First-principles data

formula; system; theory; remark; surface formation energy (mean of both faces, relative to the crystal and free NH3 at 0 K) [J/m^2]; relative energy ΔE taking the bulk m-phase (P21/c) and isolated NH3 at 0 K as zero [meV per cation]
free-standing (100) slab of polar orthorhombic (Pca21) Hf0.5Zr0.5O2 with 6 cation layers; [001] polar axis, Hf and Zr on alternating atomic planes, NH3 adsorbed on both surfaces at 2 per 26 Å² each; LDA on r2SCAN+rVV10 geometries; not checked against measurements; 0.2; 104.0